With HSE06, we obtain for the neutral gallium vacancy (next to 2 N) in monoclinic GaAlNP (Cm) (36-atom simulation cell, with respect to the elemental phases) (remark: doubtful: it includes the strain energy of another functional's geometry) a formation energy of 3.53 eV.